First-principles data

Compound  Symmetry  Functional  Result
AgNNa2  P4/mmm  DFT (LDA)  Fermi-level density of states 0.252 states/eV per atom; mean magnitude of the group velocity on the Fermi surface 2.361 10⁵ m/s
MnNi4O8Zn3  C2/m  PBE+U  net magnetization 0.3 μ_B/atom